First-principles data

The (11-20) surface of KBe6I13 [R-3] was studied in r²SCAN+rVV10, where its ionization potential equals 5.30 eV.
A (010)-oriented surface of copper chromate [Cmcm, no. 63] was studied in r²SCAN+U, where its ionization potential equals 8.49 eV.
A (010)-oriented surface of GaInAs2 [Pca21, no. 29] was studied in r²SCAN+rVV10, where its ionization potential equals 5.21 eV.
Within r²SCAN+rVV10, a (001)-oriented surface of NaSbSe2 [P21/c, no. 14] is found to have an ionization potential of 5.11 eV.
Within r2SCAN, a (110)-oriented surface of lead hexathiohypodiphosphate [P21/c, no. 14] is found to have an ionization potential of 6.12 eV.
Within r²SCAN+rVV10, a (100)-oriented surface of GeNb2Te4 [P21/c, no. 14] is found to have an ionization potential of 4.59 eV.
Within r²SCAN+rVV10, a (110)-oriented surface of tetragonal thallium indium diselenide [I4/mcm, no. 140] is found to have an ionization potential of 4.63 eV.
Within r2SCAN, the (010) surface of Na2Li2ZnTeO6 [C2/m] is found to have an ionization potential of 4.44 eV.
A (010)-oriented surface of NiZnSi2O6 [C2/c, no. 15] was studied in r²SCAN+U, where its ionization potential equals 7.20 eV.
Within r2SCAN, the (010) surface of SrSnTe2 [Pmn21] is found to have an ionization potential of 4.73 eV.
The (111) surface of PbCd2O4 [Pbam] was studied in r2SCAN, where its ionization potential equals 6.19 eV.
A (110)-oriented surface of BiTlCs2O3 [P213, no. 198] was studied in r2SCAN, where its ionization potential equals 4.01 eV.
A (010)-oriented surface of OsSi2P4 [Cc, no. 9] was studied in r2SCAN, where its ionization potential equals 4.94 eV.
Within r2SCAN, the (10-1) surface of Mg5TeSe3S [P21] is found to have an ionization potential of 6.39 eV.
Within r2SCAN, a (001)-oriented surface of HfYF7 [P21, no. 4] is found to have an ionization potential of 10.50 eV.
Within r²SCAN+rVV10, a (110)-oriented surface of Be3CdSe4 [Pmn21, no. 31] is found to have an ionization potential of 6.31 eV.
Within r²SCAN+rVV10, a (010)-oriented surface of ZnCs2Te2 [Ibam, no. 72] is found to have an ionization potential of 3.51 eV.
Within r²SCAN+rVV10, the (110) surface of LiAlTe2 [I-42d] is found to have an ionization potential of 5.96 eV.
Within r2SCAN, a (0001)-oriented surface of Mo2Nb3RbO14 [R-3m, no. 166] is found to have an ionization potential of 6.05 eV.
Within r2SCAN, the (131) surface of Cd5ZnO6 [C2/m] is found to have an ionization potential of 4.99 eV.
Within r2SCAN, a (101)-oriented surface of TaSr2N3 [Cmcm, no. 63] is found to have an ionization potential of 2.49 eV.
Within r2SCAN, a (101)-oriented surface of NbCaBaLiO5 [P4/nmm, no. 129] is found to have an ionization potential of 4.45 eV.
The (010) surface of CsPa3O8 [Cmcm] was studied in r²SCAN+rVV10, where its ionization potential equals 5.23 eV.
A (100)-oriented surface of strontium sulfate [I41/amd, no. 141] was studied in r2SCAN, where its ionization potential equals 7.27 eV.
The (10-11) surface of SrNb2O6 [P-31m] was studied in r2SCAN, where its ionization potential equals 7.38 eV.
Within r2SCAN, a (101)-oriented surface of Y3PON4 [I4/mcm, no. 140] is found to have an ionization potential of 4.58 eV.
A (001)-oriented surface of copper(II) molybdate [Imma, no. 74] was studied in r²SCAN+U+rVV10, where its ionization potential equals 8.71 eV.
The (110) surface of Y8MgCd3Se16 [P-4m2] was studied in r²SCAN+rVV10, where its ionization potential equals 5.83 eV.
Within r²SCAN+rVV10, a (11-20)-oriented surface of SF8 [R-3, no. 148] is found to have an ionization potential of 9.90 eV.
A (001)-oriented surface of Al2Sr3N4 [Pnna, no. 52] was studied in r²SCAN+rVV10, where its ionization potential equals 2.35 eV.
A (010)-oriented surface of TiCoNaO4 [Pmmn, no. 59] (ISPIN = 1) was studied in r2SCAN, where its ionization potential equals 2.01 eV.
A (100)-oriented surface of LAO [I4/mcm, no. 140] was studied in r2SCAN, where its ionization potential equals 6.42 eV.